compound & symmetry & case & theory & largest local spin magnetic moment μ_spin [Bohr magnetons] \\
\hline
Ta2MnF12 & #2 & freestanding sheet, 2-layer-thick film & HSEsol & 4.448 \\